| crystal | case | method | remark | result |
|---|---|---|---|---|
| cleavage of the Hf–O bond by aqueous F⁻ in the Hf(OH)3-OHf(OH)3 cluster model of HfO2 | 1 M etchant, 6 more waters treated explicitly, bond from the metal to the incoming group forms first | ωB97M-V/C-PCM//B3LYP-D4 | this method missed its lab check; includes the metal's uptake of water; the metal may hold too few waters; forms with a further bridge, which can be much lower, were left out | Gibbs free energy of the reactant complex relative to the separated reactants at 25 °C -172.9 kJ mol⁻¹; ΔG_TS1 relative to the sum of the isolated reactants (Hf–F bond making, T = 25 °C) -146.9 kJ mol⁻¹; ΔG of the intermediate vs. separated reactants (bond intact, new ligand other than H2O on the metal, 25 °C) -206.5 kJ mol⁻¹; ΔG‡(TS2) with respect to the separated reactants for Hf–O bond scission at 25 °C -159.4 kJ mol⁻¹; ΔGPC relative to isolated reactants (T = 25 °C) -201.6 kJ mol⁻¹ |
| the aqueous cleavage of the Sn-O bond of Sn(CH3)2(OH)-OSn(OH)2CH3 (a cluster model of a tin-oxo resist) by HF with H3O⁺ | 3 further explicit waters, etchant at 1 mol/L, its parts already together, a path on which the metal first binds the new group | LC-ωPBE-D3(BJ)/SMD//B3LYP-D4 | this method missed its lab check; includes the metal's uptake of water; the metal may hold too few waters; forms with a further bridge, which can be much lower, were left out | Gibbs free energy of the reactant complex relative to the separated reactants at 25 °C -56.0 kJ mol⁻¹; free energy of TS1 (Sn–F formation with H transfer) relative to the isolated reactants at 25 °C -37.6 kJ mol⁻¹; ΔG of the intermediate vs. separated reactants (bond intact, new ligand other than H2O on the metal, 25 °C) -69.4 kJ mol⁻¹; relative Gibbs free energy of transition state 2 vs. separated reactants, Sn–O bond forming and Sn–O bond breaking, at 25 °C -32.8 kJ mol⁻¹; ΔGPC relative to isolated reactants (T = 25 °C) -55.3 kJ mol⁻¹ |